Relaxed structures from a DFT study of randomly placed Pd atoms on Mo sites in Mo (Im-3m); 12.0 per 100 lattice sites

They can include metastable forms, forms that only their symmetry keeps from distorting, and reference structures, such as a clean host or a free molecule. Many lattices were held, and may come from another functional. Learned potentials proposed many of the starting structures, and made any amorphous part.

A periodic cell (176 Mo and 24 Pd atoms), relaxed in PBEsol with the lattice free:
200
Lattice="-3.1035 -6.2424 -12.5027 3.1034 -12.4616 6.2398 -14.0112 -1.5595 4.6994" pbc="T T T"
Mo -4.668 -7.783 -10.99
Mo -6.205 -9.332 -9.366
Mo -3.116 -9.332 -9.404
Mo -6.224 -6.213 -9.383
Mo -3.177 -6.213 -9.315
Mo -1.604 -10.896 -7.868
Mo -7.734 -7.753 -7.853
Pd -1.595 -14.086 -7.839
Mo -7.717 -10.923 -7.811
Mo -4.682 -10.934 -7.804
Mo -13.999 -7.839 -7.807
Mo -10.949 -7.8 -7.82
Mo -4.621 -7.802 -7.82
Mo -4.669 -4.667 -7.798
Pd -1.551 -7.831 -7.746
Pd -12.502 -12.499 -6.275
Mo -9.394 -12.494 -6.322
Pd -9.283 -9.318 -6.271
Mo -12.509 -6.275 -6.272
Mo -6.214 -6.245 -6.252
Mo -0.022 -18.673 -6.2
Mo -6.343 -15.625 -6.205
Mo -3.149 -15.626 -6.207
Mo -6.274 -12.436 -6.236
Mo -3.114 -12.43 -6.227
Mo -12.388 -9.412 -6.209
Mo -6.284 -9.353 -6.249
Mo -3.161 -9.37 -6.217
Mo -15.551 -9.27 -6.165
Mo -9.344 -6.316 -6.247
Mo -3.095 -6.174 -6.153
Mo -1.626 -14.07 -4.786
Mo -1.444 -7.891 -4.782
Mo -7.779 -17.188 -4.653
Mo -4.694 -17.135 -4.67
Mo -1.502 -17.136 -4.678
Mo -7.764 -13.965 -4.694
Mo -4.69 -14.017 -4.735
Mo -14.004 -10.9 -4.673
Mo -4.678 -10.911 -4.662
Mo -1.611 -10.913 -4.728
Mo -10.919 -7.794 -4.658
Mo -4.678 -7.816 -4.737
Mo -7.738 -4.702 -4.711
Mo -4.684 -4.667 -4.709
Mo -1.585 -4.607 -4.7
Mo -14.014 -14.042 -4.602
Mo -10.881 -13.999 -4.638
Mo -10.86 -10.932 -4.64
Mo -7.769 -10.929 -4.648
Mo -13.916 -7.808 -4.587
Mo -7.751 -7.755 -4.63
Mo -9.423 -18.677 -3.206
Mo -12.406 -15.738 -3.167
Mo -12.427 -12.49 -3.246
Pd -0.002 -12.516 -3.173
Mo -9.34 -9.338 -3.163
Mo -15.61 -6.239 -3.182
Mo -12.394 -6.201 -3.159
Mo -6.259 -18.722 -3.143
Mo -6.302 -15.584 -3.102
Mo -3.163 -15.583 -3.138
Mo -0.061 -15.474 -3.112
Mo -9.324 -12.525 -3.134
Mo -6.192 -12.468 -3.107
Mo -3.074 -12.454 -3.113
Mo -0.041 -9.512 -3.148
Mo -12.474 -9.416 -3.053
Mo -6.228 -9.345 -3.12
Mo -3.115 -9.285 -3.132
Pd -3.09 -6.34 -3.141
Mo -9.297 -6.178 -3.102
Mo -6.153 -6.216 -3.089
Mo -3.17 -3.194 -3.14
Mo -6.279 -3.088 -3.115
Pd -9.305 -15.531 -3.02
Mo -10.896 -17.181 -1.552
Mo -4.688 -17.137 -1.565
Pd -13.956 -14.045 -1.586
Mo -4.67 -14.024 -1.587
Mo -1.602 -14.044 -1.566
Mo -13.994 -11.113 -1.582
Mo -10.864 -10.936 -1.596
Mo -7.775 -10.895 -1.551
Mo -4.646 -10.913 -1.554
Mo -1.567 -10.879 -1.563
Mo -10.898 -7.777 -1.606
Mo -1.405 -7.849 -1.578
Pd -13.997 -7.679 -1.605
Mo -13.999 -4.701 -1.55
Mo -4.676 -4.663 -1.551
Mo -1.469 -4.605 -1.578
Pd -1.557 -1.541 -1.594
Mo -7.775 -17.214 -1.539
Mo -14.033 -17.122 -1.521
Mo -11.003 -14.008 -1.526
Mo -7.75 -13.978 -1.516
Mo -7.791 -7.783 -1.541
Mo -4.694 -7.844 -1.539
Mo -10.921 -4.726 -1.523
Mo -7.738 -4.714 -1.521
Mo -9.328 -15.588 -0.058
Mo -9.347 -3.085 -0.056
Mo -12.389 -15.744 -0.017
Mo -6.233 -15.609 0.032
Mo -3.132 -15.576 -0.005
Mo 0.009 -15.516 -0.019
Mo -9.339 -12.473 -0.013
Mo -6.198 -12.461 0.024
Pd 0.023 -12.482 0.007
Mo -12.403 -12.433 -0.025
Mo -3.062 -12.447 0.045
Pd -12.506 -9.391 -0.035
Mo -9.389 -9.35 -0.039
Mo -6.24 -9.356 0.019
Mo -3.077 -9.293 -0.02
Mo -12.441 -6.29 0.04
Pd -3.082 -6.279 0.013
Mo -9.317 -6.212 0.049
Mo -0.076 -6.235 0.045
Mo -3.11 -3.189 0.031
Mo -6.215 -3.112 0.029
Mo 0.045 -3.122 0.026
Pd -12.423 -18.714 0.095
Mo 0.051 -9.428 0.052
Mo -6.163 -6.243 0.073
Mo -7.788 -17.172 1.505
Mo -10.961 -14.03 1.548
Mo -7.816 -13.995 1.531
Mo -4.677 -14.015 1.491
Mo -4.69 -10.921 1.549
Mo -1.565 -10.845 1.545
Mo -14.138 -7.757 1.538
Mo -10.922 -7.783 1.475
Mo -7.787 -7.815 1.523
Mo -10.941 -4.641 1.544
Mo -7.79 -4.647 1.545
Mo -10.855 -17.124 1.607
Mo -1.551 -14.101 1.567
Mo 1.568 -14.058 1.642
Mo -10.82 -10.922 1.584
Mo -7.775 -10.895 1.571
Mo -4.646 -7.897 1.574
Mo -13.968 -4.711 1.559
Mo -4.665 -4.569 1.558
Mo -1.519 -4.626 1.584
Mo -7.799 -1.579 1.611
Mo -4.679 -1.529 1.566
Mo -1.503 -7.821 1.665
Mo -3.188 -6.186 3.011
Mo -12.371 -15.619 3.135
Mo -9.292 -15.568 3.094
Pd -6.25 -15.598 3.135
Mo -9.323 -12.474 3.098
Mo -12.395 -12.409 3.077
Mo -0.122 -12.446 3.07
Pd -12.512 -9.35 3.055
Mo -3.161 -9.436 3.097
Mo -0.01 -9.407 3.113
Mo -9.369 -9.236 3.064
Mo -12.397 -6.268 3.146
Pd -6.182 -6.256 3.085
Pd -9.458 -6.244 3.149
Mo -0.042 -6.154 3.108
Mo -9.371 -3.162 3.113
Mo -12.538 -3.064 3.14
Mo -6.186 -12.503 3.179
Pd -3.083 -12.485 3.171
Mo -6.245 -9.335 3.194
Mo -6.228 -3.154 3.197
Mo -7.89 -10.872 4.621
Mo -7.844 -7.809 4.594
Mo -7.842 -4.627 4.64
Mo -1.465 -14.053 4.727
Mo -10.966 -14.007 4.669
Mo -7.908 -14.033 4.671
Mo -4.679 -10.883 4.664
Mo 1.631 -10.901 4.696
Pd -10.855 -10.842 4.739
Mo -1.51 -10.835 4.735
Pd -1.624 -7.776 4.673
Mo -4.516 -7.75 4.665
Mo -10.957 -4.589 4.7
Mo -4.575 -14.116 4.768
Mo -10.993 -7.884 4.754
Mo -9.364 -15.586 6.222
Pd -6.264 -12.512 6.172
Mo -3.164 -12.467 6.201
Pd -6.185 -9.273 6.172
Mo -9.258 -12.477 6.289
Mo -12.422 -12.438 6.33
Mo -0.042 -12.44 6.255
Mo -12.504 -9.292 6.33
Mo -9.265 -9.204 6.271
Mo -12.364 -6.203 6.251
Mo -10.955 -14.011 7.709
Mo -10.856 -10.872 7.695
Mo -7.789 -10.794 7.722
Mo -7.786 -14.112 7.821
Pd -9.345 -12.467 9.293

A periodic cell (176 Mo and 24 Pd atoms), relaxed in PBEsol with the lattice free:
200
Lattice="0.0076 -6.2352 -12.4871 -12.4854 -6.2334 3.1285 -6.2237 12.4438 -6.2265" pbc="T T T"
Pd -7.766 4.554 -17.141
Mo -15.584 0.021 -15.59
Mo -12.474 0.013 -15.571
Mo -9.291 0.019 -15.608
Mo -6.127 3.033 -15.551
Mo -12.514 3.121 -15.603
Mo -9.393 3.061 -15.505
Mo -6.212 6.233 -15.527
Mo -7.768 4.637 -14.181
Mo -17.231 -1.556 -14.054
Mo -10.895 -1.598 -14.071
Mo -14.001 -1.541 -14.071
Mo -10.938 4.74 -14.056
Mo -7.79 -1.557 -13.984
Mo -4.648 -1.564 -14.01
Mo -17.169 1.492 -13.985
Mo -14.003 1.532 -13.982
Mo -10.94 1.511 -14.045
Mo -7.749 1.509 -14.042
Mo -4.678 1.508 -14.012
Mo -4.669 4.661 -14.032
Mo -15.567 -6.211 -12.476
Mo -12.473 -6.232 -12.472
Mo -6.22 -3.194 -12.465
Pd -15.561 -3.123 -12.503
Mo -12.519 -3.13 -12.484
Mo -3.077 -3.134 -12.474
Mo -15.579 -0.083 -12.474
Mo -12.468 -0.019 -12.462
Mo -9.354 0.036 -12.477
Mo -6.216 -0.035 -12.461
Mo -3.106 -0.042 -12.512
Mo -15.572 3.1 -12.511
Mo -12.418 3.105 -12.48
Pd -9.35 3.135 -12.492
Mo -6.285 3.148 -12.458
Pd -6.272 6.236 -12.487
Mo -9.364 -3.136 -12.417
Mo -9.227 6.091 -12.45
Mo -6.188 9.244 -12.436
Mo -10.937 -7.757 -10.979
Mo -10.924 -1.554 -10.97
Mo -4.613 -7.86 -10.902
Mo -14.027 -7.809 -10.899
Mo -10.93 -4.702 -10.948
Mo -7.846 -4.687 -10.902
Mo -4.576 -4.689 -10.869
Mo -1.536 -4.712 -10.937
Mo -1.551 -1.559 -10.892
Mo -7.788 -1.545 -10.928
Mo -4.628 -1.535 -10.912
Mo -10.928 1.517 -10.904
Mo -7.737 1.503 -10.91
Mo -4.629 1.547 -10.926
Mo -17.142 1.565 -10.926
Mo -14.045 1.554 -10.913
Mo -4.601 4.615 -10.884
Mo -10.94 4.694 -10.86
Mo -7.807 7.788 -10.88
Mo -7.777 -7.784 -10.85
Mo -14.016 -4.705 -10.821
Mo -14 -1.534 -10.836
Mo -7.746 4.631 -10.821
Mo -14.056 4.682 -10.83
Mo -6.26 -6.208 -9.467
Mo -15.665 -3.124 -9.473
Mo -9.317 3.04 -9.453
Mo -12.42 -9.354 -9.355
Mo -12.447 -6.284 -9.379
Mo -9.372 -6.236 -9.352
Mo -3.103 -6.23 -9.396
Mo -12.37 -3.102 -9.421
Pd -6.226 -3.111 -9.363
Mo -3.209 -3.103 -9.4
Mo -15.681 0.035 -9.385
Mo -3.166 -0.016 -9.396
Mo -15.625 3.092 -9.379
Mo -12.485 3.093 -9.411
Mo -6.203 6.205 -9.373
Mo -12.483 6.353 -9.424
Mo -6.232 9.335 -9.355
Pd -9.389 -9.355 -9.306
Pd -9.386 -3.076 -9.288
Mo -9.377 -0.094 -9.343
Mo -6.285 -0.082 -9.329
Mo -12.475 0.046 -9.346
Mo -6.212 3.052 -9.333
Mo -3.14 3.093 -9.319
Mo -9.302 6.247 -9.331
Mo -1.65 -4.586 -7.86
Pd -10.911 4.633 -7.878
Mo -10.946 -7.761 -7.756
Mo -11.012 -4.701 -7.809
Pd -14.038 -4.634 -7.821
Pd -14.074 -1.56 -7.808
Pd -1.508 -1.582 -7.79
Mo -7.823 1.537 -7.832
Mo -4.68 1.495 -7.831
Mo -17.125 1.563 -7.753
Mo -14.041 1.57 -7.798
Mo -10.92 1.626 -7.797
Mo -7.809 4.594 -7.813
Mo -4.696 4.635 -7.778
Mo -17.081 4.679 -7.776
Pd -14.078 4.707 -7.812
Mo -10.93 7.732 -7.795
Mo -7.767 7.77 -7.818
Mo -4.673 7.754 -7.775
Mo -7.772 -7.752 -7.732
Pd -4.632 -4.754 -7.732
Mo -7.754 -4.7 -7.748
Pd -4.646 -1.568 -7.719
Mo -11.018 -1.494 -7.746
Mo -7.818 -1.536 -7.702
Mo -12.472 -9.386 -6.265
Mo -9.365 -6.234 -6.253
Mo -9.413 -3.135 -6.318
Mo -9.387 0.027 -6.258
Mo -6.2 9.277 -6.262
Mo -6.258 -6.27 -6.238
Mo -12.438 -6.241 -6.249
Mo -6.286 -3.156 -6.215
Mo -12.458 -3.109 -6.198
Mo -15.603 0.031 -6.197
Mo -12.458 0.049 -6.217
Pd -6.246 0.022 -6.152
Mo -3.145 0.049 -6.205
Mo -6.219 3.038 -6.18
Mo -15.612 3.122 -6.162
Mo -12.501 3.061 -6.21
Mo -9.31 3.11 -6.243
Mo -3.082 3.096 -6.232
Pd -9.329 6.235 -6.217
Mo -6.285 6.173 -6.243
Mo -15.618 6.309 -6.182
Mo -12.39 6.286 -6.216
Mo -9.396 9.225 -6.245
Mo -3.086 -3.138 -6.137
Mo -4.645 -4.705 -4.803
Mo -7.824 -4.612 -4.751
Mo -10.965 -7.8 -4.657
Mo -14.061 -4.732 -4.711
Mo -10.978 -4.698 -4.749
Mo -14.032 -1.575 -4.716
Pd -7.858 -1.582 -4.658
Mo -4.587 -1.569 -4.741
Mo -1.523 -1.547 -4.7
Mo -7.864 1.515 -4.692
Mo -14.046 1.563 -4.675
Mo -4.561 1.559 -4.663
Mo -17.14 4.647 -4.659
Mo -7.825 4.649 -4.678
Mo -14.007 4.681 -4.713
Mo -4.637 4.676 -4.702
Mo -13.978 7.746 -4.652
Mo -4.698 7.736 -4.686
Mo -10.881 -1.509 -4.64
Mo -10.906 1.622 -4.644
Pd -10.897 4.612 -4.583
Mo -10.95 7.764 -4.636
Mo -7.777 7.825 -4.621
Mo -9.425 -6.138 -3.168
Mo -12.456 -3.149 -3.154
Pd -6.157 -3.134 -3.153
Mo -12.474 0.008 -3.174
Mo -12.479 -6.209 -3.083
Pd -9.384 -3.221 -3.112
Mo -3.177 -3.126 -3.106
Mo -15.593 -0.013 -3.111
Mo -6.179 0.016 -3.056
Mo -3.091 -0.011 -3.125
Mo -9.332 0.087 -3.112
Mo -12.483 3.083 -3.076
Pd -6.264 3.094 -3.13
Mo -3.109 3.137 -3.114
Mo -6.211 6.121 -3.121
Mo -15.582 3.115 -3.049
Mo -9.234 3.092 -3.041
Mo -7.866 -1.543 -1.71
Mo -10.96 -4.653 -1.556
Mo -13.985 -1.573 -1.566
Mo -4.62 -1.555 -1.571
Pd -10.929 -1.526 -1.581
Mo -14.008 1.505 -1.553
Mo -7.733 -4.825 -1.53
Mo -14.01 -4.673 -1.547
Mo -1.556 -1.573 -1.532
Mo -10.914 1.524 -1.527
Mo -7.816 1.536 -1.513
Mo -1.543 1.544 -1.547
Mo -4.605 1.56 -1.534
Mo -6.297 -3.026 -0.058
Mo -12.482 -6.246 0.013
Mo -12.469 -3.151 0.028
Pd -9.284 -3.118 -0.007
Mo -9.235 -0.058 0.024
Pd -6.24 -0.053 0.023
Mo -3.165 -0.016 -0.014
Mo -0.008 0.009 -0.013
Mo -10.954 -4.692 1.58

A periodic cell (176 Mo and 24 Pd atoms), relaxed in PBEsol with the lattice free:
200
Lattice="-0.0011 12.4522 6.2186 -0.0077 6.2446 -12.4741 -15.5973 0.0049 -0.0071" pbc="T T T"
Mo -3.095 6.26 -12.457
Pd -12.415 6.268 -12.412
Pd -14.11 7.842 -10.882
Pd -7.829 7.791 -10.935
Mo -4.661 7.776 -10.903
Mo -1.52 7.8 -10.903
Mo -10.835 7.87 -10.801
Mo -12.47 6.213 -9.455
Mo -3.128 6.236 -9.358
Mo -3.133 9.314 -9.379
Mo -12.453 9.45 -9.362
Mo -9.295 9.524 -9.356
Pd -9.402 12.467 -9.365
Mo -9.354 6.2 -9.35
Mo -0.023 6.209 -9.329
Mo -6.221 6.277 -9.323
Pd -6.237 9.344 -9.29
Mo -0.049 9.383 -9.319
Mo -12.433 12.493 -9.295
Mo -4.746 14.001 -7.899
Pd -1.62 13.995 -7.852
Mo -13.999 4.699 -7.835
Mo -10.919 4.692 -7.77
Mo -7.803 4.696 -7.805
Mo -4.688 4.672 -7.814
Mo -1.6 4.709 -7.809
Mo -13.979 7.801 -7.849
Pd -10.922 7.808 -7.796
Mo -7.895 7.775 -7.789
Mo -14.093 10.913 -7.826
Pd -4.634 11.022 -7.788
Mo -1.655 10.973 -7.802
Mo -14.061 14.065 -7.753
Mo -10.92 14.129 -7.752
Pd -7.76 14.081 -7.797
Mo -4.654 7.785 -7.747
Mo -1.541 7.806 -7.746
Mo -10.913 10.82 -7.75
Mo -7.769 10.99 -7.712
Mo -15.571 6.144 -6.277
Mo -6.26 9.324 -6.285
Mo -3.15 9.343 -6.256
Mo -15.583 9.367 -6.28
Mo -15.557 12.4 -6.265
Mo -9.434 12.422 -6.309
Pd -12.5 12.452 -6.251
Mo -12.482 15.634 -6.298
Mo -9.38 15.667 -6.283
Mo -0.109 15.658 -6.34
Mo -12.57 3.162 -6.209
Mo -9.36 3.155 -6.207
Mo -12.51 6.238 -6.235
Mo -9.343 6.217 -6.203
Mo -6.243 6.237 -6.243
Mo -3.164 6.201 -6.214
Mo -12.534 9.416 -6.203
Mo -9.335 9.392 -6.207
Mo -6.29 12.46 -6.197
Mo -3.113 12.537 -6.168
Pd -3.156 15.512 -6.207
Mo -6.213 15.599 -6.187
Mo -4.718 4.575 -4.714
Mo -10.921 4.675 -4.674
Mo -7.79 4.669 -4.671
Mo -1.574 4.707 -4.676
Mo -14.093 7.804 -4.699
Mo -10.942 7.806 -4.736
Mo -7.799 7.787 -4.685
Mo -4.678 7.799 -4.676
Pd -1.512 7.807 -4.714
Mo -7.802 10.925 -4.683
Mo -4.687 10.895 -4.734
Mo -1.577 10.863 -4.702
Mo -4.754 13.983 -4.662
Mo -1.468 13.997 -4.699
Mo -7.879 14.052 -4.743
Pd -14.124 14.152 -4.731
Mo -14.112 17.124 -4.687
Mo -7.771 17.204 -4.718
Mo -4.688 17.18 -4.713
Mo -1.556 17.157 -4.691
Mo -14.026 4.698 -4.636
Mo -14.085 10.913 -4.639
Mo -10.909 10.918 -4.628
Pd -10.888 14.051 -4.632
Mo -10.887 17.1 -4.636
Mo -15.596 3.095 -3.199
Mo -6.217 6.187 -3.176
Mo -6.275 9.389 -3.199
Mo -12.514 12.42 -3.211
Mo -3.139 12.451 -3.157
Mo -3.149 15.559 -3.21
Mo -12.475 3.119 -3.119
Mo -9.355 3.118 -3.124
Mo -3.088 3.176 -3.083
Mo -15.591 6.186 -3.106
Mo -12.476 6.247 -3.117
Mo -9.353 6.243 -3.117
Pd -3.143 6.246 -3.141
Mo -15.581 9.349 -3.059
Mo -9.364 9.336 -3.125
Mo -12.481 9.351 -3.118
Mo -3.128 9.393 -3.087
Mo -9.323 12.409 -3.134
Mo -0.017 12.437 -3.124
Mo -6.262 12.47 -3.119
Mo -9.315 15.63 -3.135
Mo -6.263 15.594 -3.145
Mo -12.495 15.685 -3.132
Mo -6.265 3.082 -3.03
Mo -0.058 15.587 -3.044
Mo -13.946 13.964 -1.663
Mo -4.572 1.493 -1.628
Mo -1.535 1.546 -1.563
Mo -10.899 1.609 -1.578
Mo -14.023 4.66 -1.552
Mo -10.92 4.698 -1.572
Mo -7.833 4.686 -1.59
Mo -4.669 4.683 -1.585
Mo -14.032 7.779 -1.564
Mo -10.912 7.812 -1.579
Mo -7.753 7.78 -1.557
Pd -4.765 7.778 -1.574
Mo -1.482 7.758 -1.615
Mo -14.042 10.9 -1.554
Mo -7.812 10.884 -1.573
Mo -4.717 10.898 -1.613
Mo -1.552 10.895 -1.619
Mo -10.935 10.954 -1.554
Pd -10.904 14.035 -1.557
Mo -7.862 14.005 -1.598
Mo -1.598 13.991 -1.619
Mo -14.057 1.572 -1.537
Mo -7.877 1.554 -1.473
Mo -1.528 4.66 -1.534
Mo -4.71 14.009 -1.546
Pd -6.151 3.097 -0.053
Mo -0.023 3.123 -0.06
Mo -3.082 6.25 -0.076
Mo -3.115 12.375 -0.085
Pd -15.562 15.549 -0.061
Mo -6.289 15.577 -0.051
Mo -3.06 15.584 -0.086
Mo -6.204 0.049 -0.038
Mo -12.432 3.065 -0.021
Mo -3.159 3.116 -0.011
Mo -9.351 3.183 -0.009
Mo -6.269 6.122 -0.008
Mo -15.583 6.229 -0.011
Mo -12.462 6.209 0.008
Mo -9.364 6.247 0.042
Mo -9.358 9.332 -0.033
Pd -3.114 9.323 0.008
Mo -12.508 9.356 -0.012
Mo -6.209 9.373 -0.012
Mo -0.043 9.361 0.049
Mo -12.51 12.448 0.007
Mo -9.34 12.429 0.037
Mo -6.28 12.444 -0.018
Mo -0.01 12.518 -0.02
Mo -14.028 4.629 1.544
Mo -7.764 4.636 1.511
Mo -10.932 4.679 1.547
Mo -14.02 7.731 1.549
Mo -1.534 7.68 1.528
Mo -4.729 7.752 1.49
Mo -14.027 10.918 1.529
Mo -10.934 10.911 1.549
Mo -7.82 10.857 1.524
Mo -1.582 10.978 1.51
Mo -10.912 14.013 1.503
Pd -4.631 14.03 1.513
Mo -7.795 14.05 1.526
Mo -1.547 4.646 1.554
Mo -4.62 4.689 1.597
Mo -10.95 7.831 1.55
Mo -7.791 7.789 1.551
Mo -4.695 10.96 1.566
Mo -14.023 13.99 1.569
Mo -1.634 14.02 1.553
Mo -3.096 9.313 2.912
Mo -6.306 6.179 3.015
Mo -3.138 6.226 2.955
Mo -6.204 9.321 2.99
Mo -15.535 6.241 3.108
Mo -9.389 9.328 3.065
Mo -12.545 9.366 3.111
Pd -0.01 9.376 3.084
Mo -15.579 12.42 3.095
Mo -9.308 12.44 3.109
Mo -3.023 12.441 3.092
Pd -6.307 12.495 3.1
Mo -12.451 12.458 3.153
Mo -10.9 10.905 4.628
Pd -4.665 10.856 4.615
Mo -1.688 10.909 4.635
Mo -7.743 10.818 4.683
Mo -14.058 10.907 4.706
Mo -15.594 12.437 6.178
Mo -9.422 12.448 6.187
